DFT results

otherwise H-covered Si(001)-2×1, band of the antisymmetric deformation of SiH3 bonded to Si (4 modes per cell) at the reacting site after the step Si2H6(g) → SiH3* + SiH3* (at the two atoms of one dimer (bare Si and bare Si)), 2.4 nm² cell / rev-vdW-DF2 (remark: not checked against measurements; the product may have lower forms) / IR intensity per cell with the field normal to the surface 4.9 km/mol
amorphous SiO2 with 2.1 OSiMe3 and 2.1 OH per nm², band of the O-H stretch of hydrogen-bonded OH bonded to Si (one mode per cell), 1.5 nm² cell / DFT (PBEsol) (remark: not checked against measurements; one small patch, and a learned potential made the glass) / IR intensity per cell with the field normal to the surface 31 km/mol
β-phase Si3N4 (0001) surface with areal densities of 6.0 NH2/nm² and 6.0 NH/nm², band of the rock of NH2 bonded to Si (5 modes per cell) at the reacting site before the step N-H* + Hf(NEtMe)4 → N-Hf(NEtMe)3* + HNEtMe, 1.5 nm² cell / DFT (PBEsol) (remark: not checked against measurements; rough, from few k-points) / infrared band strength per cell, summed over the two in-plane axes 550 km/mol